Simulation summary

crystal  case  theory  remark  result
clean W(110)  one impact of a neutral 75 eV Ar atom, incident along the normal, on a line that passes 0.87 Å from W at the top and 0.84 Å from W 2.1 Å below the top, slab at 0 K  r2SCAN molecular dynamics  one trajectory, not a mean  largest depth attained by Ar along the inward normal from the uppermost host atom (negative above it) -0.42 Å; closest approach d$_{min}$ of the incident particle to any W atom 1.36 Å; maximum W recoil energy in the slab 17.50 eV
Br-terminated Si(100)-(2×1) (one Br per dimer atom)  one impact of a neutral 75 eV Ar atom, incident along the normal, aimed at a point 0.1 Å from the highest Si atom, on a line that passes 0.77 Å from Br 2.1 Å above the top and 0.10 Å from Si at the top, slab at 0 K  r2SCAN molecular dynamics  one trajectory, not a mean  largest depth attained by Ar along the inward normal from the uppermost host atom (negative above it) -0.51 Å; closest approach d$_{min}$ of the incident particle to any Br atom 1.35 Å; closest approach d$_{min}$ of the incident particle to any Si atom 2.00 Å
α-cristobalite SiO2(101) with 4.9 single silanols per nm², after adding 2.5 HCl per nm²  one impact of a neutral 25 eV Ar atom, incident along the normal, on a line that passes 1.64 Å from O 0.3 Å below the top and 1.97 Å from H at the top, slab at 0 K  r2SCAN molecular dynamics  one trajectory, not a mean  largest depth attained by Ar along the inward normal from the uppermost host atom (negative above it) 1.50 Å; closest approach d$_{min}$ of the incident particle to any Cl atom 2.68 Å; closest approach d$_{min}$ of the incident particle to any H atom 1.93 Å; closest approach d$_{min}$ of the incident particle to any O atom 1.82 Å; closest approach d$_{min}$ of the incident particle to any Si atom 1.70 Å
GaN(0001) with an Cl to top-Ga ratio of 3:4  one impact of a neutral 15 eV Ar atom, incident along the normal, aimed at a point 0.1 Å from the highest atom, which is Cl, on a line that passes 0.13 Å from Cl 2.1 Å above the top and 0.40 Å from Ga at the top, slab at 0 K  PBEsol molecular dynamics  not checked against measurements; one trajectory, not a mean  largest depth attained by Ar along the inward normal from the uppermost host atom (negative above it) -3.46 Å; peak recoil energy among slab atoms 8.61 eV